Calculated properties

According to r2SCAN+rVV10, Cs2Gd2SSe3 (P3m1, No. 156) has a magnetization M of 0.00 Bohr magnetons per atom.
At the r2SCAN+rVV10 level, FeMnRb2Se4 (Fddd, No. 70) shows a magnetization M of 0.00 Bohr magnetons per atom.
According to r²SCAN, TaRu2Zn (P4/mmm) has a size of the Ru NMR quadrupolar coupling C_Q of 73.1 MHz, a max. NQR freq. (Ru) of 21.9 MHz, an electric field gradient (EFG) V_zz at zinc nuclei of -0.23 ×10²¹ V/m², a Zn-site field-gradient asymmetry parameter of 0.00, a size of the Zn NMR quadrupolar coupling C_Q of 0.692 MHz and a max. NQR freq. (Zn) of 0.208 MHz.
According to r2SCAN+rVV10, I5Na3Tl2 (R-3m, No. 166) has an electron density-of-states effective mass of 1.4 m_e, a conduction-band effective DOS at room temperature of 4.2e+19 per cm³, an energy separation to the next conduction band of 0.31 eV, a hole mass of 0.84 m_e, a m*_DOS,h of 1.0 m_e and a hole effective density of states (Nv) at room temperature of 2.6e+19 per cm³.
At the r²SCAN level, ZrNbMn2 (P4/mmm) shows a ħω_p of 4.76 eV, a Fermi velocity v_F (rms) of 4.08 ×10⁵ m/s, a ρλ of 9.59 ×10⁻¹⁶ Ω m², a minimum plasma frequency of 3.58 eV, a maximum plasma energy ħω_p of 5.25 eV and a resistivity scaling figure of merit ρλ for the best axis of 8.09 ×10⁻¹⁶ Ω m².
According to r2SCAN+rVV10, Bi12Rh4Sr (Im-3, No. 204) has a Sr 4d contribution to N(E_F) in states per eV per Sr atom of 0.18, a Rh 4d contribution to N(E_F) in states per eV per Rh atom of 0.65, a Bi 6s contribution to N(E_F) in states per eV per Bi atom of 0.076 and a Bi 6p contribution to N(E_F) in states per eV per Bi atom of 0.29.
At the r²SCAN level, BaIn4Pt (Cmcm, No. 63) shows a Re ε_r at 633 nm wavelength of -14 and an imaginary part of the relative permittivity at 633 nm of 18.
According to r²SCAN, CaGe3La2Pd4 (P-4m2, No. 115) has a Ca 3d contribution to N(E_F) in states per eV per Ca atom of 0.30, a La 5d contribution to N(E_F) in states per eV per La atom of 0.76, a La 4f contribution to N(E_F) in states per eV per La atom of 0.11, a Pd 4d contribution to N(E_F) in states per eV per Pd atom of 0.27, a Ge 4s contribution to N(E_F) in states per eV per Ge atom of 0.034 and a Ge 4p contribution to N(E_F) in states per eV per Ge atom of 0.63.
According to r2SCAN shifted to the HSE06 gap, BrCl2CuLi2 (Cmc21, No. 36) has a long-wavelength index of refraction of 1.72, a high-frequency relative permittivity of 2.96, a n(589 nm) of 1.75, a long-wavelength birefringence of 0.023, an optical anisotropy Δn (589 nm) of 0.027 and a reciprocal dispersive power of 38.
At the HSE06 level, Ag3F12Pb4 (Im-3, No. 204) shows a calculated band gap of 0.00 eV.
At the r2SCAN+rVV10 level, BaPd2Sb2 (I4/mmm, No. 139) shows a small-sphere absorption in water over the 400–700 nm range of 22 μm²/μm³ and a small-sphere absorption in water over the 700–1350 nm range of 9.6 μm²/μm³.
According to r2SCAN shifted to the HSE06 gap, HoAlTeO6 (P-31c) has a long-wavelength index of refraction of 1.83, a high-frequency relative permittivity of 3.34, a n(589 nm) of 1.85, a long-wavelength birefringence of 0.035, an optical anisotropy Δn (589 nm) of 0.037 and a reciprocal dispersive power of 54.
According to r2SCAN+rVV10, K3Ce3PuSe8 (R-3m) has a formation energy of -1.93 eV atom⁻¹.
At the r²SCAN level, Rb4NaCd3F12 (Im-3m) shows a DOS at E_F of 0.31 per eV per atom.
According to r²SCAN, CdCs2O4Pb (I-4, No. 82) has an electron eff. mass (ab plane) of 0.44 m_e and an electron mass parallel to the c-axis of 0.42 m_e.
According to r²SCAN, CaBeAsF (P4/nmm) has an electric field gradient (EFG) V_zz at fluorine nuclei of 1.42 ×10²¹ V/m² and a F-site field-gradient asymmetry parameter of 0.00.
According to r2SCAN shifted to the HSE06 gap, AcClH2O2 (P21/m, No. 11) has a refractive index along a* (λ = 589 nm) of 1.78, an index of refraction for b-polarized light (589 nm) of 1.79 and a refractive index at 589 nm for light polarized along c of 1.80.
At the r²SCAN level, Al3C (R-3m, No. 166) shows a mean Bader charge on aluminum atoms of 1.08 e and a mean Bader charge on carbon atoms of -3.23 e.
At the HSE06 level, BaF8K2U (I-4m2, No. 119) shows a largest absolute integrated magnetization in any U atomic sphere of 1.72 Bohr magnetons.
At the r2SCAN+rVV10 level, CrRb3Se6Y2 (C2/m, No. 12) shows a mean Bader charge on rubidium atoms of 0.78 e, a mean Bader charge on yttrium atoms of 1.97 e, a mean Bader charge on chromium atoms of 1.32 e and a mean Bader charge on selenium atoms of -1.27 e.
At the r²SCAN level, CRh2RuY (P4/mmm, No. 123) shows a lightness (L*) of 77, a CIE a* of 1, a b* (CIELAB color) of 2 and a colour coordinate C* (CIELAB) of 3.
According to r²SCAN, Al3AuLa3 (C2/m, No. 12) has an elastic tensor component C11 of 87.5 GPa, an elastic tensor component C12 of 42.0 GPa, an elastic tensor component C13 of 34.8 GPa, an elastic tensor component C22 of 97.2 GPa, an elastic tensor component C23 of 31.4 GPa and an elastic tensor component C33 of 74.0 GPa.
At the r²SCAN level, NdPd2Si2 (I4/mmm) shows a formation energy of -0.98 eV atom⁻¹.
At the r²SCAN level, As2SrZn2 (P-3m1, No. 164) shows an avg. Bader vol. (Sr) of 19.1 Å³, an avg. Bader vol. (Zn) of 15.6 Å³ and an avg. Bader vol. (As) of 30.8 Å³.
At the r²SCAN level, WMoNiB2 (Imm2) shows a DOS at E_F of 0.32 per eV per atom.
At the r²SCAN level, HgMnS2 (R-3m, No. 166) shows an energy above the convex hull of 102 meV atom⁻¹, an atomization energy per atom of 2.98 eV atom⁻¹, a density ρ of 6.00 g/cm³ and a formation energy per atom including spin-orbit coupling of -0.565 eV atom⁻¹.
According to r2SCAN+rVV10, PaCl4 (I41/amd) has a B/G of 1.90, a longitudinal speed of sound of 3.84 km s⁻¹, a sound velocity v_T (shear mode) of 2.13 km s⁻¹, a v_m of 2.38 km s⁻¹, a Debye characteristic temperature of 238 K and a theoretical minimum κ_L of 0.51 W/mK.
At the r²SCAN level, Fe2InSc8 (Imm2, No. 44) shows a 5p orbital population per In atom (occupied states) of 3.0 and an occupied In 5p band centre relative to E_F of -2.05 eV.
According to r²SCAN, Ba2ErO6Ru (Fm-3m, No. 225) has a Ru–O nearest-neighbor distance of 1.96 Å, an Er–O nearest-neighbor distance of 2.20 Å and a Ba–O nearest-neighbor distance of 2.94 Å.
At the r2SCAN+rVV10 level, AgIn4SnSe8 (R3m) shows an Ag 4d contribution to N(E_F) in states per eV per Ag atom of 0.032, an In 5s contribution to N(E_F) in states per eV per In atom of 0.051, an In 5p contribution to N(E_F) in states per eV per In atom of 0.037, a Sn 5s contribution to N(E_F) in states per eV per Sn atom of 0.62, a Sn 5p contribution to N(E_F) in states per eV per Sn atom of 0.054 and a Se 4p contribution to N(E_F) in states per eV per Se atom of 0.17.
According to r²SCAN, LaY2Ni4Al2 (C2/m) has an avg. Bader vol. (La) of 22.7 Å³, an avg. Bader vol. (Y) of 16.6 Å³, an avg. Bader vol. (Ni) of 21.1 Å³ and an avg. Bader vol. (Al) of 13.6 Å³.
According to r2SCAN+U, F4FeRb (P4/mmm, No. 123) has an avg. Bader vol. (Rb) of 27.7 Å³, an avg. Bader vol. (Fe) of 7.1 Å³ and an avg. Bader vol. (F) of 15.6 Å³.